DFT results

compound, symmetry, functional, remark, enthalpy of mixing ΔH_mix from the Cm end members NaGeSiN3 and LiGeSiN3 [meV per atom]
NaLiGe2Si2N6, Cm, optB88-vdW, doubtful: it includes the strain energy of another functional's geometry, 35.09